Computed values

compound  symmetry  system  theory  computed band gap [eV]
TaW5  P-1  -  HSE06  0.00
CdZnSeTe  R3m  -  HSE06  0.84
ScHfZn4  P4/mmm  -  LDA+SOC  0.00
Ca4Au4As3P  Fmm2  -  HISS  0.00
NaLiSO4  I-4  -  HSE06  7.39
beta-SrCN2  R-3m  +1.8% shear strain between [11-20] and [0001]  MN12-SX  3.59
Ba3HfZr2O9  P-3m1  -  evGW0@r²SCAN  5.10
PbP2O6  C2/m  -  evGW0@r²SCAN  6.46